Simulation summary

crystal & space group & theory & result \\
\hline
MnCuTeO$_6$ & Pc & r2SCAN+U & local magnetic moment on Cu -0.78 μB; local magnetic moment on Mn 2.67 μB \\
CrLi$_6$O$_5$Br & I$\bar{4}$m2 & r2SCAN+U & local magnetic moment on Cr 0.78 μB \\
Ga$_4$Eu & I4/mmm & r2SCAN meta-GGA & local magnetic moment on Eu 6.86 μB \\
WCrYO$_6$ & P$\bar{3}$1c & r2SCAN+U & local magnetic moment on Cr 2.42 μB \\